First-principles data

Q: What does r²SCAN with semicore states give for an O atom (bonded to 2 In and 2 Ga at 1.88 to 2.34 Å) in amorphous InGaZnO4 of low density (5.53 g/cm³) (defect-free, quenched sample 3) (remark: such values missed their lab check; a learned potential made the glass; the sign means little, as η is near 1)?
A: The ¹⁷O quadrupole coupling constant (C_Q) is 1.66 MHz.

Q: What does r²SCAN + T-matrix and Boltzmann transport give for C at the O position in B4 ZnO (neutral, 2 unpaired electrons, 1e20 defects/cm³, averaged over directions) (remark: this method missed its lab check; leaves out scattering by the defect's spin or reorientation; the change in the bonds probably reaches beyond the atoms calculated)?
A: The suppression of the phonon thermal conductivity at 300 K is 25 % and the defect contribution to the thermal resistivity at 300 K is 7.0 m K/kW.

Q: What does r²SCAN with HSE06 band edges give for Sn at the La position in rhombohedral perovskite AlLaO3 (remark: such peaks were too low in GaN; this method missed its lab check on levels)?
A: The emission peak energy for radiative electron capture in charge state +1 is 1.11 eV.

Task: estimate the transition-state theory on ωB97M-V//r²SCAN+rVV10 result for methoxo(methyl)bis(methylcyclopentadienyl)hafnium adsorbed on a full inhibitor layer of bis(dimethylamino)dimethylsilane (bound by SiMe2(NMe2)2 + H* → SiC4H12N* + C2H7N; 2.1 per nm²) on amorphous SiO2 with 4.1 OH/nm² (1.45 nm² cell) (remark: not checked against measurements; one patch of a glass that a learned potential made; the slab has a lower form; with estimated vibrations).
Answer: activation energy of non-dissociative desorption at 250 °C (Arrhenius) 0.94 eV, log10 of the rate coefficient for molecular desorption in s⁻¹ at 150 °C 7.5, log10 of the rate coefficient for molecular desorption in s⁻¹ at 250 °C 9.7 and log10 of the rate coefficient for molecular desorption in s⁻¹ at 350 °C 11.1

Q: What does optB88-vdW//rev-vdW-DF2 give for the reaction Ru(C2H5)Cp(CO)2* → Ru(C2H4)Cp(CO)2* + H* on Ru(0001) precovered with 10.1 O per nm² (1.59 nm² cell) (remark: the same calculation in rev-vdW-DF2 missed its lab check on clean surfaces' barriers)?
A: The activation energy (E_a) relative to the adsorbed reactant state is 0.63 eV.

Q: What does r²SCAN+rVV10 give for a free-standing (100) film of 6 cation layers cut from monoclinic (P21/c) HfO2 (with 2 × (O added as a peroxide) on each face per 27 Å² cell) (remark: not checked against measurements)?
A: The mean Bader charge of the cations in cation layer 1, counted inward from the surface and averaged over the two faces is 2.59 e, the mean Bader charge of the cations in cation layer 2, counted inward from the surface and averaged over the two faces is 2.65 e and the mean Bader charge of the cations in cation layer 3, counted inward from the surface and averaged over the two faces is 2.65 e.

Task: estimate the r²SCAN + Boltzmann transport with a constant mean free path result for MoNiP2 in P63/mmc (r2SCAN structure) (remark: not checked against measurements).
Answer: three-axis average of the transverse orbital MR at a field-mean free path product of 100 T nm 1.2 %, three-axis average of the transverse orbital MR at a field-mean free path product of 1000 T nm 56 %, longitudinal Lorentz-force magnetoresistance Δρ/ρ_0 (three-axis mean, B × mean free path = 100 T nm) 0.57 % and longitudinal Lorentz-force magnetoresistance Δρ/ρ_0 (three-axis mean, B × mean free path = 1000 T nm) 12 %

Task: estimate the ωB97M-V//ωB97X-D3(BJ) result for the gas-phase dissociation phenol⁺ → C6H5O⁺ (SMILES Oc1[c]cccc1) + H (remark: not checked against measurements).
Answer: D(0 K) 4.93 eV

Q: What does ωB97X-D3(BJ) give for gaseous SiHFBr⁺ (singlet, cation of: bromofluorosilyl radical)?
A: The ZPE correction is 0.344 eV.

Task: estimate the PBEsol result for the step along [1-12] on the (110) surface of Cu in Fm-3m (unreconstructed, one layer high, from the vicinal (11 9 -1) surface with terraces 10.3 Å wide, for the Cu atom with 10 neighbours within 3.03 Å).
Answer: displacement u_⊥ from the bulk lattice site (normal to the vicinal plane, positive outwards) 0.01 Å, average bond length change relative to bulk -0.5 % and centre of gravity of the occupied d states referenced to the Fermi energy -2.70 eV

Q: What does r²SCAN+rVV10 give for the (100) surface of non-polar orthorhombic (Pbcn) Hf0.5Zr0.5O2 (with water at a chemical potential of -1.5 eV from a free molecule's energy at 0 K, lowest termination found) (remark: not checked against measurements)?
A: The water coverage is 6.7 H2O per nm².

Task: estimate the PBEsol on rescaled r²SCAN geometries (VASP) result for Zr substituting for Si at the (111) coherent twin boundary in Si in Fd-3m (charge 0, relative to its site in the bulk) (remark: not checked against measurements; a lower structure may be missing).
Answer: site energy ΔE in a hexagonal (ABA) stacking environment, 1.2 Å from the central plane of the planar defect 0.312 eV and relative energy of the site with local cubic stacking at a distance of 2.0 Å from the middle of the fault -0.577 eV

Task: estimate the r²SCAN + T-matrix and Boltzmann transport result for Fe at the Ga position in monoclinic Ga2O3 (octahedral Ga site, neutral, 5 unpaired electrons, 1e20 defects/cm³) (remark: this method missed its lab check; leaves out scattering by the defect's spin or reorientation; the change in the bonds probably reaches beyond the atoms calculated).
Answer: average phonon-defect relaxation rate 1/τ at 1.5 THz, mass mismatch only 0.017 ns⁻¹, average phonon-defect relaxation rate 1/τ at 2 THz, mass mismatch only 0.061 ns⁻¹, average phonon-defect relaxation rate 1/τ at 3 THz, mass mismatch only 0.30 ns⁻¹, average phonon-defect relaxation rate 1/τ at 4 THz, mass mismatch only 2.4 ns⁻¹ and average phonon-defect relaxation rate 1/τ at 6 THz, mass mismatch only 4.6 ns⁻¹

Q: What does HSE06 give for C on N's site in Al7BN8 in Cm (an ordered alloy, on the 2a site with 1 B + 3 Al neighbours at a mean 1.83 Å)?
A: The shortest C–N bond length, q = +3 is 1.35 Å, the displacement of C from the lattice site in charge state +3 is 1.53 Å, the shortest C–N bond length, q = +2 is 1.50 Å, the displacement of C from the lattice site in charge state +2 is 0.40 Å, the shortest C–B bond length, q = +1 is 1.66 Å and the displacement of C from the lattice site in charge state +1 is 0.23 Å.

Q: What does RPBE//rev-vdW-DF2 give for the reaction Mo((CH3)3CN)2Cl2* + BH2* → Mo((CH3)3CN)2Cl* + BH2Cl* on Mo(110)?
A: The activation barrier with respect to the separately adsorbed reactants is 1.29 eV.

Task: estimate the DD-RSH-CAM result for H on Te's site in ZnTe in F-43m (remark: spin-orbit coupling matters here, and is left out; this method missed its lab check).
Answer: ε(+/-) − E_v 1.63 eV, E_c − ε(+/-) 1.17 eV, ε(-/2-) − E_v 2.33 eV and E_c − ε(-/2-) 0.47 eV

Q: What does r2SCAN give for an O atom (bonded to 2 In and 1 Zn; to 3 In and 1 Zn without the defect; 3.95 Å from the defect) at interstitial H (charge -1; as a hydroxyl; nearest metals Zn at 2.5 Å, Zn at 2.5 Å, Zn at 2.7 Å, In at 2.9 Å and Zn at 3.1 Å) in amorphous In-Zn oxide (In:Zn = 1:2) (remark: not checked against measurements; a learned potential made the glass; it may ionize in a larger cell; metals trap two of the electrons, and in HSE06 such forms are almost never as stable as charge +1; includes a lasting rearrangement of the glass; without the cell's charged background, about 0.2 eV higher per unit of positive charge; with the core hole its sign may differ)?
A: The initial-state O 1s core-level binding energy shift relative to the O average in the defect-free film is -0.43 eV and the O 1s binding energy shift without final-state effects, relative to the same atom in the absence of the defect is -0.54 eV.

Task: estimate the r2SCAN result for Hf on Ta's site in θ-TaN in P-6m2 (remark: a doubtful electronic state; not checked against measurements).
Answer: defect relaxation volume 2.4 Å3, biaxial strain coefficient of the formation energy, (001) plane, tensile strain positive -97 meV/% and slope of defect formation energy vs. axial tensile strain, uniaxial stress in the [100] direction -34 meV/%

Q: What does ωB97M-V with measured sublimation enthalpies give for the reaction Rh(acac)(cod)(g) → Rh(s) + CH2CO(g) + 5 C2H2(g) + CO(g) + 7/2 H2(g) (acac: acetylacetonate, cod: 1,5-cyclooctadiene) (remark: this method missed its lab check)?
A: The ΔH_rxn(298 K) is 13.20 eV.

Task: estimate the RPBE//r²SCAN+rVV10 result for the etch step (*N)2(*NH)Si(NH2) + HF(g) → (*N)2SiF(NH2)···*NH2 (HF adding across the Si-N back bond (to *NH), with a neighbouring group of the surface as the proton's relay) on amorphous Si3N4 with 4.3 NH2 and 4.3 NH per nm² (at the Si that starts bonded to N at 1.71, N at 1.71, N at 1.81 and N at 1.85 Å, 1.16 nm² cell) (remark: r2SCAN+rVV10 missed its lab check on barriers; a higher saddle may lie on the way; its edge-sharing tetrahedra may be unusually reactive; one patch of a glass that a learned potential made; one site of one small amorphous model; the saddle covers only a later part of the step; the surface is metastable, as it has a lower form).
Answer: activation energy E_a referenced to the path's starting point 1.60 eV and TS energy relative to isolated reactants 1.06 eV

Q: What does PBEsol give for rutile TiO2 with 2 La_Ti and 1 V_O per 8-f.u. cell (lowest arrangement found, (101) film clamped to the lattice of MoO2, space group P1, the ideal rutile cell's axes, single domain at 0 K and fixed strain) (remark: the same calculation in r2SCAN+rVV10 missed its lab check; the rutile cell is probably only metastable; the rutile cell is partly reconstructed; for one orientation of the dopants; r2SCAN+rVV10 missed a lab check of how strain shifts anatase's soft mode; undoped rutile TiO2 comes out much too soft)?
A: The out-of-plane ΔP at 1 MV/cm (softer polarity) is 2.77 μC cm⁻² and the volumetric energy storage density (ESD) at 1 MV/cm across the film thickness in the softer bias polarity is 1.38 J/cm³.

Task: estimate the PBEsol on HSE06 geometries result for Si at the N position in α-GaN (charge 0, spin 1/2, about C1 symmetry, nucleus: Ga with 3 N at 1.93 to 1.96 Å and 1 Si at 2.23 Å, 2.23 Å from the atom with the most spin) (remark: the isotropic part lacks core polarization).
Answer: ⁶⁹Ga isotropic hyperfine coupling 27.2 MHz and b(⁶⁹Ga) (axial hf term, A∥ = a + 2b) 14.4 MHz

Task: estimate the PBE0-D3(BJ)//ωB97X-D3(BJ) result for the reaction OsO3F(g) + e⁻ → OsO3⁻(g) + F(g) (remark: not checked against measurements).
Answer: minimum energy thermochemically required for the reaction at 0 K 0.30 eV

Task: estimate the r²SCAN+rVV10//rev-vdW-DF2 result for Ni(acac)2(ad) → Ni(acac)(ad) + acac(ad) on the (111) face of nickel (acac: acetylacetonate) (remark: this method puts whole depositions too far uphill; its magnetic state may differ from rev-vdW-DF2's).
Answer: ΔE of reaction with adsorbates at infinite separation 0.21 eV